Calculated properties

With PBE0-D3(BJ)//ωB97X-D3(BJ), we obtain for the dissociative (e,2e) ionization of gas-phase La(NCO)3 to NCO⁺ and neutral La(NCO)2 (remark: not checked against measurements) a thermochemical onset at 0 K of 16.87 eV.

Calculations on the gas-phase dissociative electron attachment e⁻ + Se(OH)(OtBu) → Se(OH)⁻ + OtBu with ωB97M-V//ωB97X-D3(BJ) (remark: not checked against measurements) yield a thermochemical onset at 0 K of 0.76 eV.

Calculations on the gas-phase dissociative ionization e⁻ + TeCl(OtBu) → TeCl + OtBu⁺ (rearranged) + 2 e⁻ with B2GP-PLYP-D3(BJ)//ωB97X-D3(BJ) (remark: not checked against measurements) yield a thermochemical onset at 0 K of 8.20 eV.

With r2SCAN-D4//ωB97X-D3(BJ), we obtain for the gas-phase ion-pair formation e⁻ + Hf(NMe2)2(OH)2 → Hf(NMe2)(OH)2⁻ + NMe2⁺ (rearranged) + e⁻ (remark: not checked against measurements) a thermochemical onset at 0 K of 9.43 eV.

With r2SCAN-D4//ωB97X-D3(BJ), we obtain for the gas-phase ion-pair formation e⁻ + Cr(CO)5(CNMe) → Cr(CO)4(CNMe)⁻ + CO⁺ + e⁻ (CNMe: methyl isocyanide) (remark: not checked against measurements) a thermochemical onset at 0 K of 13.82 eV.

Calculations on the dissociative (e,2e) ionization of gas-phase Cr(C6H6)(CO)3 to C6H6⁺ and neutral Cr(CO)3 with PBE0-D3(BJ)//ωB97X-D3(BJ) (remark: not checked against measurements; the double hybrid and the other functionals disagree; a ground state's spin is unsure) yield a thermochemical onset at 0 K of 11.73 eV.

Calculations on the gas-phase dissociative ionization e⁻ + Y(NMe2)2(OH) → Y(NMe2)2 + OH⁺ + 2 e⁻ with PBE0-D3(BJ)//ωB97X-D3(BJ) (remark: not checked against measurements) yield a thermochemical onset at 0 K of 18.13 eV.

Calculations on the SnF3(CO)⁺ + F + 2e⁻ channel in electron ionization of gaseous SnF4(CO) with CCSD(T)//ωB97X-D3(BJ) (remark: not checked against measurements) yield a thermochemical onset at 0 K of 13.53 eV.

Calculations on the gas-phase dissociative ionization e⁻ + SnH3(NEt2) → SnH2(NEt2) + H⁺ + 2 e⁻ with CCSD(T)//ωB97X-D3(BJ) (remark: not checked against measurements) yield a thermochemical onset at 0 K of 16.64 eV.

With CCSD(T)//ωB97X-D3(BJ), we obtain for the gas-phase dissociative ionization e⁻ + Y(OMe)3 → Y(OMe)2 + OCH3⁺ (rearranged) + 2 e⁻ (remark: not checked against measurements) a thermochemical onset at 0 K of 11.95 eV.

Calculations on the gas-phase dissociative ionization e⁻ + InCl2(hfac) → InCl(hfac)⁺ + Cl + 2 e⁻ (hfac: hexafluoroacetylacetonato) with ωB97M-V//ωB97X-D3(BJ) (remark: not checked against measurements) yield a thermochemical onset at 0 K of 11.57 eV.

With B2GP-PLYP-D3(BJ)//ωB97X-D3(BJ), we obtain for the gas-phase dissociative ionization e⁻ + Sb(SiMe3)Cl2 → SbCl2 + SiMe3⁺ + 2 e⁻ (remark: not checked against measurements) a thermochemical onset at 0 K of 8.75 eV.